Q: What does rev-vdW-DF2//r2SCAN+rVV10 give for the reaction N-Si(SiCl3)(NH2)2* + NH3 → N-Si(NH2)3* + SiHCl3 (co-reactant's ligand exchange; following N-H* + Si2Cl6 → N-Si(SiCl3)Cl2* + HCl and then N-Si(SiCl3)Cl2* + NH3 → N-Si(SiCl3)Cl(NH2)* + HCl and then N-Si(SiCl3)Cl(NH2)* + NH3 → N-Si(SiCl3)(NH2)2* + HCl; the grafted Si is bonded to one NH of the surface; SiCl3 = trichlorosilyl) on β-Si3N4(0001) with 6.0 NH2 and 6.0 NH per nm² (1.50 nm² cell) (remark: not checked against measurements)?
A: The pre-reaction adsorption energy (negative = energetically favorable) is -0.40 eV, the final-state energy with the by-product desorbed, referenced to the isolated reactants is -0.22 eV, the reaction energy from isolated reactants to adsorbed products (before desorption) is -0.82 eV and the desorption energy E<sub>des</sub> of the gaseous product is 0.60 eV.

Task: estimate the HSE06-D3(BJ)//r2SCAN+rVV10 with a CCSD(T) cluster correction result for the reaction O-Si(SiCl3)Cl2* + OH → O-Si(SiCl3)Cl(OH)* + Cl (ligand's substitution by a radical; following O-H* + Si2Cl6 → O-Si(SiCl3)Cl2* + HCl; the grafted Si is bonded to one O of the surface; SiCl3 = trichlorosilyl) on (101)-oriented alpha-cristobalite SiO<sub>2</sub> with a silanol number of 4.9 OH/nm2 (all single silanols) (calculated in a cell of 1.63 square nanometers) (remark: not checked against measurements).
Answer: pre-reaction adsorption energy (negative = energetically favorable) -0.02 eV, final-state energy with the by-product desorbed, referenced to the isolated reactants -0.89 eV, reaction energy from isolated reactants to adsorbed products (before desorption) -0.94 eV and desorption energy E<sub>des</sub> of the gaseous product 0.06 eV

Q: What does RPBE//r2SCAN+rVV10 give for the reaction O-AlMe(OiPr)* + H2O2 → O-Al(OMe)(OiPr)* + H2O (oxidant's insertion; following O-H* + AlMe2(OiPr) → O-AlMe(OiPr)* + CH4; the grafted Al is bonded to one O and one OH of the surface) on hydroxylated α-Al<sub>2</sub>O<sub>3</sub>(0001) with 15.3 bridging OH/nm² (cell cross-section 1.37 nm² parallel to the surface) (remark: not checked against measurements)?
A: The ΔE<sub>ads</sub> before reaction (negative if bound) is -0.36 eV, the energy change on going from the separated reactants to the separated products is -3.53 eV, the reaction energy from separated reactants to adsorbed products, before desorption is -3.77 eV and the E<sub>des</sub> of the gaseous product is 0.24 eV.

Task: estimate the ωB97M-V//r2SCAN+rVV10 result for the ligand transfer F* + Hhfac → hfac* + HF, which hands hfac to a top Al atom (originally bonded to 4 F and 2 O) on amorphous form of AlOF (simulation cell with a 1.39 nm² cross-section parallel to the surface) (remark: not checked against measurements; one site of one small amorphous model; the starting site has a lower form).
Answer: adsorption energy of the reactant in the initial state, negative when bound -1.48 eV and energy change of reaction, separated reactants to products after desorption -0.13 eV

Task: estimate the RPBE//r2SCAN+rVV10 result for the ligand transfer F* + SiBr(CH3)3 → Br* + SiF(CH3)3, which hands Br to a top Ga atom (originally bonded to 3 F and 2 O) on fluorinated β-Ga<sub>2</sub>O<sub>3</sub>(010) with 11.6 F/nm² (simulation cell with a 1.37 nm² cross-section parallel to the surface) (remark: not checked against measurements; the surface is metastable, as it has a lower form).
Answer: adsorption energy of the reactant in the initial state, negative when bound 0.20 eV, reaction energy from the separated reactants to the adsorbed products, before desorption -0.13 eV and overall reaction energy for the lowest-energy surface structure found, separated reactants to separated products -0.75 eV

Task: estimate the RPBE//r2SCAN+rVV10 result for the reaction AsH2C(CH3)3(g) → AsHC(CH3)3* + H* (dissociative adsorption; AsHC(CH3)3 goes to the Ge atom and H to the Sn atom) at neighbouring atoms of two dimers in one row (bare Ge and bare Sn) on bare Ge(001)-2×1 surface (cell cross-section 2.56 nm² parallel to the surface) (remark: not checked against measurements).
Answer: ΔE<sub>ads</sub> before reaction (negative if bound) -0.22 eV and energy of the product relative to the separated reactants -0.09 eV

Q: What does rev-vdW-DF2//r2SCAN+rVV10 give for the reaction NH3(g) → NH2* + H* (dissociative adsorption; NH2 goes to the In atom and H to the P atom) at two bonded surface atoms (bare In and bare P) on bare InP(110) (calculated in a cell of 1.47 square nanometers) (remark: not checked against measurements)?
A: The pre-reaction adsorption energy (negative = energetically favorable) is -1.12 eV, the energy of reaction from isolated reactants to product is 0.52 eV and the reaction energy from separated reactants to product at the most stable site found is -0.07 eV.

Task: estimate the HSE06-D3(BJ)//r2SCAN+rVV10 result for the reaction Zn(C2H5)2(g) → ZnC2H5* + C2H5* (dissociative adsorption) at two atoms of one trimer (bare As and bare As) on bare GaAs(111)B-(2×2) (cell cross-section 1.66 nm² parallel to the surface) (remark: not checked against measurements).
Answer: ΔE<sub>ads</sub> before reaction (negative if bound) -0.70 eV and energy of the product relative to the separated reactants -1.56 eV

Task: estimate the HSE06-D3(BJ)//r2SCAN+rVV10 result for the etch step (*Ge)2(*GeBr)GeBr + MeOH(g) → (*Ge)2(*GeBr)Ge(OCH3) + HBr(g) (MeOH replacing Br) on bromine-passivated Ge(100)-2×1 surface with one bromine atom on each dimer atom (computational cell spanning 1.28 nm² in the surface plane) (remark: not checked against measurements).
Answer: energy of adsorption before reaction (negative = favourable) -0.22 eV, ΣE(isolated products) − ΣE(isolated reactants) 0.80 eV, reaction energy from separated reactants to adsorbed products 0.53 eV and desorption energy of the gas-phase product 0.27 eV

Task: estimate the HSE06-D3(BJ)//r2SCAN+rVV10 result for the reaction O-Hf(NEtMe)3* + H2O → O-Hf(NEtMe)2(OH)* + HNEtMe (co-reactant's ligand exchange; following O-H* + Hf(NEtMe)4 → O-Hf(NEtMe)3* + HNEtMe; the grafted Hf is bonded to two O and one OH of the surface) on amorphous HfO2 with 6.7 OH per nm² (1.19 nm² cell) (remark: not checked against measurements; one patch of a glass that a learned potential made; the reference surface relaxed to a lower form).
Answer: ΔE<sub>ads</sub> before reaction (negative if bound) -0.72 eV, energy change on going from the separated reactants to the separated products -0.45 eV, overall reaction energy at the best site found, separated reactants to separated products -0.54 eV, reaction energy from separated reactants to adsorbed products, before desorption -1.08 eV and E<sub>des</sub> of the gaseous product 0.63 eV

Q: What does HSE06-D3(BJ)//r2SCAN+rVV10 give for the reaction Mg(C5H5)2(g) + H* → MgC5H5* + C5H6(g) (exchange with a surface group; the molecule's C atom bonds to the surface group's H atom, and the rest of the molecule stays on the surface) at a surface N atom on H-terminated InN(000-1) (θ_H = 0.75 ML, cell area 1.30 nm²) (remark: not checked against measurements)?
A: The ΔE<sub>ads</sub> before reaction (negative if bound) is -1.38 eV, the energy change on going from the separated reactants to the separated products is 0.04 eV, the reaction energy from separated reactants to adsorbed products, before desorption is 0.04 eV and the E<sub>des</sub> of the gaseous product is 0.00 eV.

Q: What does ωB97M-V//r2SCAN+rVV10 give for the ligand transfer F* + AlCl(CH3)2 → Cl* + AlF(CH3)2, which hands Cl to a top Al atom (originally bonded to 5 F) on α-AlF<sub>3</sub>(11-20) surface (simulation cell with a 1.39 nm² cross-section parallel to the surface) (remark: not checked against measurements)?
A: The adsorption energy of the reactant in the initial state, negative when bound is -1.95 eV, the energy change of reaction, separated reactants to products after desorption is 0.02 eV, the reaction energy from the separated reactants to the adsorbed products, before desorption is -2.01 eV and the desorption energy (E<sub>des</sub>) of the gas-phase product is 2.03 eV.